Within r2SCAN+rVV10, the reaction O-Mn(C5H5)* + N2H4 → O-Mn(NHNH2)* + CpH (co-reactant's ligand exchange; following O-H* + MnCp2 → O-Mn(C5H5)* + CpH; the grafted Mn is bonded to one O and one OH of the surface) on α-cristobalite SiO2(101) with 4.9 single silanols per nm² (1.63 nm² cell) (remark: not checked against measurements; the reference surface isn't in its lowest form) is found to have an adsorption energy before reaction (negative if bound) of -1.08 eV and a reaction energy (from the separated reactants to the separated products, at the best site found) of 0.95 eV. The reaction SbCl3(g) → SbCl2* + Cl* (dissociative adsorption) at two bonded surface atoms (bare Ge and bare Ge) on H-covered Ge(110) surface, apart from the reacting sites (periodic surface cell, 1.36 nm²) was studied in rev-vdW-DF2//r2SCAN+rVV10 (remark: not checked against measurements), where its adsorption energy before reaction (negative if bound) equals -0.50 eV and its reaction energy (from the separated reactants to the product) equals -1.66 eV. Within HSE06-D3(BJ)//r2SCAN+rVV10, the ligand transfer F* + AlCl2(CH3) → Cl* + AlFCl(CH3), which hands Cl to a top Al atom (originally bonded to 2 O and 2 F) on amorphous Al2O3 (7.2 F nm⁻²) (1.11 nm^2 surface supercell) (remark: not checked against measurements; one patch of a glass that a learned potential made; the surface is metastable, as it has a lower form) is found to have an adsorption energy before reaction (negative if bound) of -2.00 eV, a reaction energy (from the separated reactants to the separated products) of -0.04 eV, a reaction energy (from the separated reactants to the adsorbed products, before desorption) of -1.53 eV and a desorption energy of the gaseous product of 1.48 eV. The etch step (*N)SiF3 + HF(g) → *NH + SiF4(g) (HF breaking the last Si-N back bond; once the site has reacted with 2 HF; the site also has a dative bond to *NH2) on β-Si3N4(10-10) with 4.5 NH2 and 4.5 NH per nm² (1.32 nm² cell) was studied in HSE06-D3(BJ)//r2SCAN+rVV10 with a ωB97M-V cluster correction (remark: not checked against measurements), where its adsorption energy before reaction (negative if bound) equals -0.77 eV, its reaction energy (from the separated reactants to the separated products) equals -0.31 eV, its reaction energy (from the separated reactants to the adsorbed products, before desorption) equals -1.38 eV and its desorption energy of the gaseous product equals 1.07 eV. Within RPBE//r2SCAN+rVV10, the reaction C2H2(g) → C2H2* (addition to dangling bonds; one C atom bonds to each site) at the two atoms of one dimer (bare Si and bare Si) on otherwise Cl-passivated Si(001)-(2 × 1) surface (slab area 2.36 nm² per cell) (remark: not checked against measurements) is found to have an adsorption energy before reaction (negative if bound) of -0.17 eV and a reaction energy (from the separated reactants to the product) of -2.56 eV. The etch step (*Ge)2(*SiF)GeF + HF(g) → (*Ge)2GeF2 + *SiHF (HF breaking the Ge-Si dimer bond) on Si0.5Ge0.5(100) 2×1 with a single F bonded to each dimer atom (1.22 nm^2 surface supercell) was studied in HSE06-D3(BJ)//r2SCAN+rVV10 (remark: not checked against measurements; one random arrangement of the alloy), where its adsorption energy before reaction (negative if bound) equals -0.47 eV. The reaction H(g) + F* → HF(g) (abstraction by a radical) at a surface C atom on otherwise H-saturated diamond(001)-2×1 slab (neighbouring C site occupied by H, cell area 1.01 nm²) was studied in RPBE//r2SCAN+rVV10 (remark: not checked against measurements), where its adsorption energy before reaction (negative if bound) equals 0.07 eV, its reaction energy (from the separated reactants to the separated products) equals -0.97 eV, its reaction energy (from the separated reactants to the adsorbed products, before desorption) equals -1.25 eV and its desorption energy of the gaseous product equals 0.28 eV. Within r2SCAN+rVV10, the reaction CCl4(g) → CCl3* + Cl* (dissociative adsorption; CCl3 goes to the As atom and Cl to the Ga atom) at two bonded surface atoms (bare Ga and bare As) on (2×2) reconstruction of clean GaAs(111)A (periodic surface cell, 1.66 nm²) (remark: not checked against measurements) is found to have an adsorption energy before reaction (negative if bound) of -0.42 eV and a reaction energy (from the separated reactants to the product) of -0.81 eV. Within RPBE//r2SCAN+rVV10, the ligand transfer F* + Si(CH3)4 → CH3* + SiF(CH3)3, which hands CH3 to the added Zr atom (originally bonded to 6 F) on β-ZrF4(100) with one added ZrF4 unit (1.54 nm² cell) (remark: not checked against measurements) is found to have an adsorption energy before reaction (negative if bound) of 0.73 eV, a reaction energy (from the separated reactants to the separated products) of 0.89 eV, a reaction energy (from the separated reactants to the adsorbed products, before desorption) of 0.82 eV and a desorption energy of the gaseous product of 0.06 eV. The etch step CH3F(g) → CH3 (on 1 O) + F (on 3 La), with the surface's La-O formed (CH3F breaking its C-F bond) on clean hexagonal La2O3(0001) (supercell cross-section 1.20 nm²) was studied in rev-vdW-DF2//r2SCAN+rVV10 (remark: not checked against measurements), where its adsorption energy before reaction (negative if bound) equals -0.36 eV and its reaction energy (from the separated reactants to the product) equals -1.42 eV. The reaction OH* + H2O2 → OOH* + H2O (surface group's replacement) on hydroxylated anatase TiO2(001), with 4.7 terminal OH per nm² (1.28 nm² cell) was studied in r2SCAN+rVV10 (remark: not checked against measurements), where its adsorption energy before reaction (negative if bound) equals -0.89 eV, its reaction energy (from the separated reactants to the separated products) equals -0.06 eV, its reaction energy (from the separated reactants to the separated products, at the best site found) equals -0.35 eV, its reaction energy (from the separated reactants to the adsorbed products, before desorption) equals -0.77 eV and its desorption energy of the gaseous product equals 0.71 eV.